DFT results

| formula | symmetry | system | functional | ionisation energy [eV] |
|---|---|---|---|---|
| Zn2SnGeN4 | Pmn21 | (110) surface, ending in GeN over ZnN, from the bulk band edges | HSE | 6.1 |
| Cd4OS3 | Pmn21 | (110) surface, ending in CdO over Cd, from the bulk band edges | r²SCAN | 5.9 |